Calculated properties

Within LAK on r2SCAN geometries, a Zn atom (bonded to 4 O at 1.91 to 2.18 Å) in low-density amorphous InGaZnO$_{4}$ (5.24 g/cm³) (quenched, defect-free, sample ID 3) (remark: such values missed their lab check; a learned potential made the glass) is found to have a quadrupole coupling C_Q of ⁶⁷Zn of 27.6 MHz.